Computed values

[r2SCAN] MgInGa₂ (No. 123), (110) surface: electron work function = 3.88 eV
[r2SCAN] Fe₈Sn (No. 148), (10-11) surface: electron work function = 4.34 eV
[r2SCAN+U] Ni2In2O7 (Fd-3m), (110) surface, no spin: electron work function = 4.78 eV
[r2SCAN] MgRh₂PdBi₂ (No. 65), (201) surface: electron work function = 4.11 eV
[r2SCAN] FeBe2Si3 (I4cm), (100) surface, no spin: electron work function = 4.99 eV
[r2SCAN] KTaO₂F (No. 152), (10-12) surface: electron work function = 2.69 eV
[r2SCAN] NdMnB₄ (No. 55), (111) surface: electron work function = 3.03 eV
[r2SCAN] Y₂ScAlN (No. 123), (211) surface: electron work function = 2.94 eV
[r2SCAN+rVV10] Hf₄TaReTe₄ (No. 65), (010) surface: electron work function = 3.83 eV
[r2SCAN+rVV10] CaLaGa₄ (No. 191), (10-13) surface: electron work function = 3.64 eV
[r2SCAN+rVV10] Sr3La2Te10 (I4/mmm), (112) surface: electron work function = 4.46 eV
[r2SCAN+rVV10] Sc2SbTe (R-3m), (10-17) surface: electron work function = 3.82 eV
[r2SCAN+rVV10] Sr₆CaY₂O₉ (No. 162), (2-1-12) surface: electron work function = 3.18 eV
[r2SCAN] VW₃ (No. 223), (100) surface: electron work function = 4.38 eV
[r2SCAN] Ta₈MoGa₂Sn (No. 164), (01-14) surface: electron work function = 4.51 eV
[r2SCAN] Ba₂Ni₂Cu (No. 64), (010) surface, without spin polarization: electron work function = 2.24 eV